Calculated properties

Q: What does PBE0-D3(BJ) give for the gas-phase reaction InHMe2 → InMe2 + H?
A: The interatomic distance from indium to the hydrogen atom of the leaving ligand in the reactant is 1.738 angstrom, the summed Wiberg-Mayer bond order to the departing ligand is 0.90, the relaxed force constant of the bond that breaks is 178 N/m, the net charge on the dissociating ligand in the undissociated reactant from Bader analysis is -0.39 e and the electronic dissociation energy to unrelaxed fragments is 299 kJ mol⁻¹.

Task: estimate the PBE0-D3(BJ) result for the gas-phase reaction InHEt2 → InEt2 + H.
Answer: interatomic distance from indium to the hydrogen atom of the leaving ligand in the reactant 1.742 angstrom, summed Wiberg-Mayer bond order to the departing ligand 0.91, relaxed force constant of the bond that breaks 174 N/m, net charge on the dissociating ligand in the undissociated reactant from Bader analysis -0.39 e and electronic dissociation energy to unrelaxed fragments 296 kJ mol⁻¹

Q: What does PBE0-D3(BJ) give for the gas-phase reaction InHI2 → InI2 + H?
A: The interatomic distance from indium to the hydrogen atom of the leaving ligand in the reactant is 1.706 angstrom, the summed Wiberg-Mayer bond order to the departing ligand is 0.88, the relaxed force constant of the bond that breaks is 202 N/m, the net charge on the dissociating ligand in the undissociated reactant from Bader analysis is -0.28 e and the electronic dissociation energy to unrelaxed fragments is 268 kJ mol⁻¹.